DFT results

Crystal, System, Theory, Remark, Intrinsic coercive field from the path's steepest slope (forward) [MV/cm], Intrinsic coercive field from the path's steepest slope (backward) [MV/cm]
Pca2₁ Hf₀.₇₅Zr₀.₂₅O₂, "zero stress, single Hf₂₄Zr₈O₆₄ SQS cell, homogeneous polarization switching with polar and spacer layers interchanged", r²SCAN, the same calculation in r2SCAN+rVV10 missed its lab check; another path to the same state is lower; real films switch at far lower fields, 15.0, 15.1
wurtzite AlN doped with 4.17% La on the cation sites, "unstressed, one Al₄₆La₂N₄₈ SQS, uniform polarity inversion across the flat-layer hexagonal state", GGA-PBEsol, the same calculation in r2SCAN+rVV10 missed its lab check; real films switch at far lower fields, 28.2, 28.3
"Mg and Hf co-doped wurtzite GaN (16.7% and 16.7% of cation sites, respectively)", "unstressed, one Ga₃₂Mg₈Hf₈N₄₈ SQS, uniform polarity inversion across the flat-layer hexagonal state", GGA-PBEsol, the same calculation in r2SCAN+rVV10 missed its lab check; real films switch at far lower fields, 20.2, 21.1
polar o-ZrO₂ with 6.25% of the cations replaced by Ce, "film orientation (111), biaxial strain 0%, one Zr₃₀Ce₂O₆₄ SQS, switching path: uniform, via tetragonal", r²SCAN, the same calculation in r2SCAN+rVV10 missed its lab check; real films switch at far lower fields, 8.5, 8.4